We ran r²SCAN on ReO3-type FeF<sub>3</sub> (Pm-3m, No. 221) (spins up-up-down-down) and found that its net spin moment is 0.00 μ_B/atom.

We ran SOGGA11 on Ti2CoAl3 (Cmmm) and found that its net spin moment is 0.17 μ_B/atom.

We ran r²SCAN on rutile MoO<sub>2</sub> (+1.5% biaxial strain in the (110) plane, other dimensions held) and found that its net spin moment is 0.67 μ_B/atom.

When CuCrO2 (P63/mmc) (spins parallel) is calculated with HLE17, the net spin moment is 0.75 μ_B/atom.

We ran HSE on Au2 Co1 In1 Pd1 (P3m1, No. 156) (+2% uniaxial strain along [0001]) and found that its net spin moment is 0.00 μ_B/atom.

We ran mBEEF on W2Co3Cu (R-3m) and found that its net spin moment is 0.94 μ_B/atom.

When MnFePt2Ni4 (Pmm2) (-1.6% biaxial strain in the (001) plane) is calculated with BEEF-vdW, the net spin moment is 1.22 μ_B/atom.

When Co1 Fe1 V2 (P4/mmm, No. 123) is calculated with rMS-RPBEl, the net spin moment is 0.67 μ_B/atom.

We ran vdW-DF-cx on Pt1 S2 Te2 V1 (P2/m, No. 10) and found that its net spin moment is 0.25 μ_B/atom.

We ran WC on Al3 Co1 Rh2 (P4/mmm, No. 123) (remark: doubtful: the smearing may have much effect on the result) and found that its net spin moment is 0.03 μ_B/atom.

When Fe5Pb (Cmmm) is calculated with r²SCAN, the net spin moment is 2.19 μ_B/atom.

We ran HSE on Ca1 Co1 Ni1 Si2 (I-4m2, No. 119) (on the lattice of CaCoNiGe2) and found that its net spin moment is 0.24 μ_B/atom.

When L10 NiPt (+2.4% biaxial strain in the (100) plane, other dimensions held) is calculated with GGA-PBEsol, the net spin moment is 0.52 μ_B/atom. In the lab, unstrained NiPt (disordered, Fm-3m) shows a saturation moment per atom of 0.25 μB (disordered, vibrating sample magnetometer).

When ScVTa2O8 (P2) (+3% biaxial strain in the (001) plane, other dimensions held) is calculated with SCAN+rVV10, the net spin moment is 0.17 μ_B/atom.

We ran WC on UAgAl (P63/mmc) and found that its net spin moment is 0.91 μ_B/atom.

We ran MGGAC on Fe1 O6 Ru1 Sr1 (P-31m, No. 162) (remark: doubtful: the run may have ended in a false, metastable or unconverged electronic or spin state) and found that its net spin moment is 0.65 μ_B/atom.

When Heusler TiCo2Al (Fm-3m) (+3% uniaxial strain along [001]) is calculated with r²SCAN, the net spin moment is 0.25 μ_B/atom. Experimentally, unstrained TiCo2Al (L2_1, Fm-3m) has a saturation moment per atom of 0.175 μB.

We ran GGA-PBEsol on Cr1 O2 Sn1 (P6<sub>3</sub>/mmc, No. 194) (spins up-up-down-down) and found that its net spin moment is 0.00 μ_B/atom.

We ran r2SCAN+SOC on Co1 Mg1 Sc2 (P4/mmm, No. 123) and found that its net spin moment is 0.26 μ_B/atom.

When Ag1 Cl6 Rb1 Ru1 (P312, No. 149) (on the lattice of KAgRuCl6) is calculated with HSE, the net spin moment is 0.22 μ_B/atom.

When Mg2MnIBr5 (Cm) (spins alternating (010) planes) is calculated with r²SCAN, the net spin moment is 0.00 μ_B/atom.

We ran r²SCAN on In1 Ni1 Pd2 (P4/mmm, No. 123) and found that its net spin moment is 0.18 μ_B/atom.

We ran BLYP on Ba3 Fe2 O9 Pb1 (P-3m1, No. 164) (remark: not the ground state) and found that its net spin moment is 0.52 μ_B/atom.

When Pt4NiCu5 (P4/mmm) (+2% biaxial strain in the (001) plane) is calculated with TM, the net spin moment is 0.05 μ_B/atom.

We ran r²SCAN on Hf4FeCu3 (Pmmm) (+2.4% biaxial strain in the (001) plane) and found that its net spin moment is 0.10 μ_B/atom.

We ran r2SCAN+rVV10 on Ga1 Mn4 N2 Zn1 (P-6m2, No. 187) and found that its net spin moment is 1.38 μ_B/atom.

When Al3 Co2 Cu4 Pt1 (P3m1, No. 156) is calculated with r2SCAN+rVV10, the net spin moment is 0.33 μ_B/atom.

We ran vdW-DF-cx on Co4 Cu3 (I4/mmm, No. 139) (-3% uniaxial strain along [100]) and found that its net spin moment is 0.83 μ_B/atom.

We ran r²SCAN on Ba2MnS3 (Pnma) (remark: not the ground state) and found that its net spin moment is 0.83 μ_B/atom.

When Co3 Sb1 Sn2 (P4/mmm, No. 123) is calculated with GGA-PBEsol, the net spin moment is 0.18 μ_B/atom.

When beta-oxygen (O) is calculated with N12, the net spin moment is 1.00 μ_B/atom.

We ran GGA-PBEsol on L12 PtNi3 (Pm-3m) and found that its net spin moment is 0.59 μ_B/atom. Experimentally, PtNi3 (Pm-3m) has a saturation moment per atom of 0.38 μB (Cu3Au type (L1_2), ordered, annealed, ordered; extrapolated to 0 K).